Calculated properties

| Compound | Space group | System | Theory | Result |
|---|---|---|---|---|
| AlTi₂O₄ | Fd3̄m | - | r2SCAN meta-GGA | spectral width of the transparent region above the lowest plasmon frequency 0.00 eV; CIELAB chroma 58; lightness L* 71; a* (redness/greenness) -3; b* component in CIE L*a*b* color space 57; lowest principal plasma energy 1.35 eV |
| ZnNi(BO₃)₂ | R3̄ | temperature: 300 | r2SCAN+U | lattice thermal conductivity along the most conductive direction at 300 K (BTE, r2SCAN+U) 16.30 W/(m·K); average lattice thermal conductivity of the isotopically pure crystal at 300 K (BTE, r2SCAN+U) 14.78 W/(m·K); four-phonon scattering fraction for heat-carrying modes at 300 K from the Boltzmann transport equation with r2SCAN+U 6.8 %; mean free path at which the normalized cumulative κ_ph reaches 0.5 at 300 K in r²SCAN+U BTE calculations 42.8 nm; κ_ph,a (300 K, r2SCAN+U BTE) 16.30 W/(m·K); κ_lat,b (300 K, BTE, r²SCAN+U) 16.30 W/(m·K) |
| GaGeAs | Pmn2₁ | - | HSE06 hybrid DFT | computed band gap 1.1 eV |
| Sc₂ZrTe₃ | R3̄m | - | r2SCAN+rVV10 | net spin moment 0.0 Bohr magnetons per atom |
| HfTaNbON₄ | Cmc2₁ | - | r2SCAN with the gap of HSE06, with independent particles | k_film(248 nm) 1.76; real part of the film's complex refractive index at 248 nm 2.91 |
| FeAl₃N₄ | P6₃mc | - | HSE06 hybrid DFT | computed direct gap E_g^dir 3.45 eV |
| Re6OsPt | P-6m2 | - | HSE06 hybrid DFT | computed band gap 0.0 eV |
| wurtzite beryllium sulfide | - | (112̄0) facet | r2SCAN meta-GGA | ionization energy 6.8 eV |
| HgCdZn | P3m1 | - | r2SCAN+rVV10, from the Fermi surface | directionally averaged Drude plasma energy 8.90 eV |
| YZr2Pt2CuSb4 | Cc | - | r2SCAN meta-GGA | E_f -0.9 eV per atom |
| (NO)(B₂F₇) | P1 | (011̄) facet | r2SCAN+rVV10 | surface energy per unit area 0.2 J m-2 |
| Cu5ZnO8 | I-4m2 | - | r2SCAN+U | density ρ 6.05 g/cc; E_hull (compound itself excluded from the hull) 78 meV atom⁻¹ |
| CoPN₂ | Fdd2 | - | r2SCAN meta-GGA | density ρ 5.17 g/cc; E_hull (compound itself excluded from the hull) 127 meV atom⁻¹; cohesive energy per atom 4.61 eV per atom |
| rock-salt scandium antimonide | - | - | r2SCAN meta-GGA | shear modulus μ 41 GPa; Young modulus 103 GPa |
| La₂AgSi₃ | P6̄m2 | - | r2SCAN meta-GGA | density ρ 5.71 g/cc; cohesive energy per atom 4.78 eV per atom; electronic density of states at the Fermi level N(E_F) 0.523 per eV per atom |
| Ti₅N₂ | C2/c | - | r2SCAN meta-GGA | width of the spectral range with hyperbolic behavior 0.00 eV; CIELAB chroma 2; lightness L* 76; a* (redness/greenness) -2; b* component in CIE L*a*b* color space 1; lowest principal plasma energy 1.87 eV |